Q: What does PBEsol+SOC give for tetragonal ScVFe2C in P4/mmm, #123?
A: The D(E) averaged from about 0.2 eV below to about 0.2 eV above EF is 1.310 states/eV per atom.

Task: estimate the PBEsol result for tetragonal RuCo8 in I4/mmm, #139.
Answer: D(E) averaged from about 0.2 eV below to about 0.2 eV above EF 1.513 states/eV per atom, spin polarization near the Fermi level -27.82 % and highest spin moment of any atom 1.540 μB

Task: estimate the r²SCAN+D3(BJ) result for trigonal VTaCTe2 in P3m1, #156.
Answer: D(E) averaged from about 0.2 eV below to about 0.2 eV above EF 0.320 states/eV per atom

Task: estimate the r²SCAN result for hexagonal ZrFeSb in P63mc, #186.
Answer: D(E) averaged from about 0.2 eV below to about 0.2 eV above EF 0.441 states/eV per atom, spin polarization near the Fermi level -31.60 % and highest spin moment of any atom 2.121 μB